Calculated properties

N₅Rb₃W₂ (space group I4₁, #80) by an optimally tuned hybrid (PBE-based, with a spin-orbit correction) => calculated excess of the least direct gap over the band gap, by the optimally tuned hybrid 0.02 eV
CaZn₁₁ (space group I4₁/amd, #141) by DFT-PBEsol => formation energy -0.18 eV/atom
orthorhombic CaZrO3 (space group Pnma), neutral O vacancy by DFT (r2SCAN) => change of the net moment by a vacancy 0.00 μB
As₃CV₅(10-11) (space group P6₃/mcm, #193) by DFT (r2SCAN) => work function 4.31 eV